BaAg2GeSeS3 (P1) by HSE06 + SOC -> thermoelectric power of the undoped crystal at 900 K -141 uV/K
Ba2PtTiO6 (Fm-3m) by DFT-r2SCAN -> mean force-constant self-term for Ba 134 N/m, mean force-constant self-term for Pt 565 N/m, mean force-constant self-term for Ti 248 N/m, mean force-constant self-term for O 176 N/m
Sr4MnTaO8 (Cmmm) by DFT-HSE06 -> electronic dielectric constant 3.91, n 1.98, double refraction 0.054, below-bandgap Fresnel reflectance 0.108, high-frequency polarizability α∞ 23.4 Å³ per formula unit
C16H12Ag2N8 (P-1) by r²SCAN and r²SCAN+rVV10 -> static relative permittivity 3.9
ZnFeGaO4 (Imma) by r²SCAN+U (remark: without LO-TO splitting) -> highest phonon wavenumber at q = 0 (without LO–TO splitting) 683 cm^-1
Cu2ZnSnSeS3 (P1) by DFT-r2SCAN (remark: signs depend on the cell's orientation) -> piezo coefficient d11 0.1 pC/N, piezo coefficient d12 -0.2 pC/N, piezo coefficient d13 0.1 pC/N, piezo coefficient d14 2.6 pC/N, piezo coefficient d15 -0.9 pC/N, piezo coefficient d16 -0.9 pC/N
ZrSn2O6 (P-31m), evaluated at temperature T = 600 K by DFT-r2SCAN -> median free path of the heat carriers 30 nm, median velocity of the phonons responsible for heat conduction 3.3 km s⁻¹, median τ of heat-carrying phonons 7.5 ps
Mg6MnSe8 (Fm-3m) by r²SCAN and HSE06 -> electronic dielectric constant 7.23, ε0 − ε∞ 8.17, n 2.69, double refraction 0.000, below-bandgap Fresnel reflectance 0.209, high-frequency polarizability α∞ 51.6 Å³ per formula unit
Ba2YAg5S6 (C2/m), evaluated at temperature T = 300 K by DFT-r2SCAN -> a-axis κph within one 100 nm crystallite 0.48 W/(m K), phonon thermal conductivity in the b direction inside one 100 nm grain 0.74 W/(m K), intragranular κ_lat along the c axis (grain size 100 nm) 0.45 W/(m K)
ZrC5H5Br3 (P-1), valence-band holes by HSE06 + SOC -> Seebeck coefficient (1e+18 cm⁻³ doping, 900 K) 722 uV/K, Seebeck coefficient (1e+19 cm⁻³ doping, 900 K) 523 uV/K, Seebeck coefficient (1e+20 cm⁻³ doping, 900 K) 325 uV/K, Seebeck coefficient (1e+21 cm⁻³ doping, 900 K) 130 uV/K
Rb2Te5 (C2/m) by r²SCAN + SOC (remark: The undoped crystal's own electrons and holes change the coefficient by 10 μV/K or more up to 10¹⁸ per cm³ at 600 K and up to 10¹⁹ at 900 K, and the second set's often at heavier doping and lower temperature too. Those values, of which some even have their sign reversed, hang on the gap, and on giving electrons and holes the same relaxation time. r2SCAN usually makes a gap too narrow. HSE06 gives these bands a gap of 0.76 eV) -> intrinsic conductivity per unit relaxation time (σ/τ) at T = 300 K 0.00052 ×10¹⁸ per Ω m s, intrinsic conductivity per unit relaxation time (σ/τ) at T = 600 K 0.12 ×10¹⁸ per Ω m s, intrinsic conductivity per unit relaxation time (σ/τ) at T = 900 K 0.98 ×10¹⁸ per Ω m s
ScZrTaO6 (P42nm) by DFT-r2SCAN -> highest electromechanical coupling k² in the thickness-shear mode 0.0 %, maximum e31,f 0.15 C/m², maximum piezoelectric energy-harvesting figure of merit (FOM) 0.07 GPa
CsSmCdTe3 (Cmcm) by r²SCAN+rVV10 -> mean force-constant self-term for Cs 24 N/m, mean force-constant self-term for Sm 86 N/m, mean force-constant self-term for Cd 79 N/m, mean force-constant self-term for Te 80 N/m
GeS (Imm2) by r²SCAN+rVV10 and r²SCAN -> electron Fröhlich parameter αe 0.490, electron polaron stabilization energy 18 meV, effective mass of the electron polaron 0.32 m0, effective LO phonon energy ħω_LO 37 meV
ZrCl4 (P2/c), electrons in the conduction band by r²SCAN + SOC -> peak relaxation-time-normalized power factor at 300 K 12 ×10¹⁰ W/(m K² s), peak relaxation-time-normalized power factor at 600 K 14 ×10¹⁰ W/(m K² s), peak relaxation-time-normalized power factor at 900 K 13 ×10¹⁰ W/(m K² s)
perovskite HoScO3, valence-band holes by r²SCAN + SOC -> peak relaxation-time-normalized power factor at 300 K 8.2 ×10¹⁰ W/(m K² s), peak relaxation-time-normalized power factor at 600 K 22 ×10¹⁰ W/(m K² s), peak relaxation-time-normalized power factor at 900 K 28 ×10¹⁰ W/(m K² s)